DFT results

compound & space group & system & functional & remark & result \\
\hline
Rb$_2$LiAlH$_6$ & Fm$\bar{3}$m & Cs-on-Rb substitution, 1 in every 8 substituted & PET-OMat-S (machine-learned potential) & - & substitutional energy 0.17 eV \\
B$_2$S$_2$O$_9$ & - & freestanding sheet & vdW-DF3-opt2 & - & electron affinity χ 2.78 eV \\
BeZnTe$_2$ & Pna2$_1$ & - & rSCAN & doubtful: it includes the strain energy of another functional's geometry & formation energy per atom -0.50 eV/atom \\
ordered Mg$_{0.5}$Cd$_{0.5}$S$_{0.5}$Se$_{0.5}$ & Pm & Cl-on-S substitution (next to 3 Cd and 1 Mg), 1 in every 8 substituted & LDA & doubtful: it includes the strain energy of another functional's geometry & substitutional energy 0.63 eV \\
CrNi$_7$ & Fm$\bar{3}$m & Co-on-Ni substitution (next to 12 Ni), 1 in every 28 substituted & r2SCAN & - & DOS within ~0.4 eV of E$_F$ 1.167 states/eV per atom; near-E$_F$ spin polarization -25.02 %; total spin magnetic moment of the cell 29.08 μB; highest spin moment of any atom 2.698 μB \\
FrScSe$_2$ & P6$_3$/mmc & Ra-on-Fr substitution, 1 in every 8 substituted & BEEF-vdW & doubtful: it includes the strain energy of another functional's geometry & substitutional energy -0.16 eV \\
GdIr$_2$Si$_2$(100) surface & I4/mmm & 8.1 Å slab & r2SCAN & not the ground state & total magnetic moment per atom 1.47 μB per atom \\
Ti$_2$AlN MAX phase & - & Rh-on-Al substitution, doped with 12.5% rhodium & optB88-vdW & - & DOS within ~0.4 eV of E$_F$ 0.486 states/eV per atom \\
Mn2Ru4SbAs & P4/mmm & - & MACE-MPA-0 (machine-learned potential) & - & volume per atom 14.5 Å³ per atom \\
VMo & P4/nmm & (001) surface, 12.2 Å film & MS-B86bl & doubtful: it includes the strain energy of another functional's geometry & surface energy 3.51 J m-2 \\
NiAuIn$_4$(101) surface & P4/mmm & 14.6 Å slab & HSE12 & doubtful: it includes the strain energy of another functional's geometry & surface energy 0.85 J m-2 \\
HfZr$_2$Se$_2$Te$_4$ & P1 & As-on-Te substitution (site 1 of 4), 1 in every 16 substituted & HSE06+D3(BJ) & doubtful: it includes the strain energy of another functional's geometry & substitutional energy 0.90 eV \\
La$_4$YGa$_5$(101) surface & P4/mmm & 3.6 Å slab & PBEsol & - & work function 3.21 eV \\
VZrCN(11$\bar{2}$0) surface & R$\bar{3}$m & 4.6 Å slab & r2SCAN & - & work function 3.40 eV \\
Co$_2$Ni$_3$Al$_2$(100) surface & C2/m & 7.5 Å slab & PBEsol & - & surface energy 2.55 J m-2 \\
Mg$_2$Zn$_4$S$_5$Se & P1 & - & MACE-MPA-0 (machine-learned potential) & - & VRH shear modulus G 25.96 GPa; VRH-averaged elastic modulus E 68.40 GPa; highest Γ-point phonon frequency of the simulation cell 328.7 1/cm; alloy formation enthalpy from the R3 parent compounds Zn$_6$S$_5$Se and Mg$_6$S$_5$Se 3.221 meV/atom; Hill-averaged Poisson ratio 0.318; longitudinal sound velocity v$_l$ (polycrystalline) 5.272 km/s \\
Hf$_2$ZrAlN & Cmc2$_1$ & - & PBEsol & - & longitudinal sound velocity v$_l$ (polycrystalline) 5.433 km/s; polycrystalline shear wave velocity 3.199 km/s; Debye temperature Θ$_D$ from the average sound velocity 413.7 K \\
AuGaS$_2$ & R$\bar{3}$m & Br-on-S substitution, doped with 7.14% bromine & r2SCAN & - & cell length a 3.622 Å; unit-cell parameter c 21.68 Å; mean dopant–neighbour distance over the 4 closest atoms 2.687 Å; relative change in mean atomic volume 1.773 % \\
Ta2Mn3Ge & R-3m & - & r2SCAN & - & cell length a 4.908 Å; unit-cell parameter c 11.99 Å \\
Al$_2$BiSbO$_8$ & Cmmm & neutral missing Al atom, 24-atom supercell, referenced to the pure elements & r2SCAN & - & formation energy 14.05 eV \\
ordered Mg$_{0.5}$Zn$_{1.5}$SiO$_4$ & C2 & neutral missing O atom (site 1 of 4), 28-atom supercell & r2SCAN & - & maximum atomic displacement in the host lattice 0.383 Å \\
ordered Zr$_{0.5}$Ti$_{0.5}$SSe & P2/m & freestanding sheet, 2 layers thick & r2SCAN+D3(BJ) & - & cleavage energy E$_{cl}$ 0.39 J m-2 \\
SrGaN(100) surface & P4/nmm & 5.7 Å slab & PBEsol & doubtful: the gap is so narrow that the bands may be crossed or inverted & calculated E$_g$ 0.09 eV \\
TaNbP2 & Pc & Si substituting for P (next to 1 Nb and 5 Ta), 1 in 16 & HSE06 & - & calculated energy gap between occupied and unoccupied states 0.000 eV \\